PBE+U gives monoclinic KMnMo2O8 [C2/m] a largest atomic spin magnetic moment of 3.810 μB.

DFT-r2SCAN predicts that monoclinic Al6N5P [Cm] (-3% biaxial strain parallel to (001), zero out-of-plane strain) has an average electron effective mass of 0.30 m₀.

DFT-PBE gives orthorhombic RuOS [Pmn21] ((001) biaxial strain, ε = +0.8%) a calculated smallest direct gap of 1.450 eV.

DFT-PBEsol predicts that trigonal ordered GaTe0.25Se0.75 [P3m1] (uniaxial strain ε = -0.5% along [0001]) has a directionally averaged hole effective mass (harmonic mean) of 0.111 m₀.

rev-vdW-DF2 gives orthorhombic InBN2 [Pmm2] a ρ of 5.088 g/cc, an average nearest-neighbor distance ⟨dNN⟩ of 1.602 Å, a lattice constant a of 2.864 Å, a b lattice parameter of 6.293 Å, a lattice constant c of 5.565 Å and an In-site bond length averaged over the 3 nearest neighbours of 2.033 Å.

HSEsol gives trigonal Ga5SbSe2Te7 [P3m1] a calculated bandgap of 0.00 eV.

DFT-PBE predicts that orthorhombic Sc2Co3Al9 [Cmcm] has a largest atomic spin magnetic moment of 0.000 μB.

DFT-PBE gives orthorhombic MgPb2S3 [Pmn21] a calculated smallest direct gap of 0.942 eV.

LAK predicts that tetragonal Ga3AsSb2 [I-4m2] ((001) biaxial strain, ε = +1.5%) (remark: doubtful) has a strain energy of 4.224 meV per atom.

DFT-PBE gives monoclinic Sn2GeSi3N8 [Pm] a calculated bandgap of 2.11 eV.

DFT-PBE gives monoclinic Ga5AlAs6 [Cm] a formation enthalpy of -0.38 eV per atom.

PET-MAD-S 1.6 (machine-learned potential) gives monoclinic ordered Sn0.3Ge0.7 [Cm] a formation enthalpy of 0.06 eV per atom.